Simulation summary

## Al₁₀Cu₂MoFeLa₂ (C2)
DFT-PBEsol results
mean Fe–neighbor distance (7 nearest neighbors): 2.449 angstrom
mean Mo–neighbor distance (7 nearest neighbors): 2.574 angstrom